First-principles data

r²SCAN+rVV10 gives an antipolar o-ZrO$_2$ (100) film (Pbca, freestanding, 6 cation layers thick) (reference cell for hkl: 10.1 × 5.3 × 5.1 Å, adsorbate loading per face: 2 HCl per 27 Å²) (remark: not checked against measurements; sensitive to the arrangement of H; the k-mesh can miss a band edge) an electron affinity measured from the bulk E$_C$ to the mean of the two surface vacuum levels of 4.50 eV.
r²SCAN+rVV10 predicts that a free-standing (001) film of 6 cation layers cut from antipolar orthorhombic (Pbca) Hf0.5Zr0.5O2 (indexed on a 10.0 × 5.2 × 5.1 Å cell, Hf and Zr in alternate planes, with 2 H2O taken up on each face per 53 Å² cell) (remark: not checked against measurements; sensitive to the arrangement of H; the k-mesh can miss a band edge) has an electron affinity measured from the bulk E$_C$ to the mean of the two surface vacuum levels of 1.93 eV.